Calculated properties

## Si₃GeSn₂ in I4̄m2, (001) biaxial strain, ε = +2%
r²SCAN results
remark: without LO-TO splitting
top optical phonon: 364 cm-1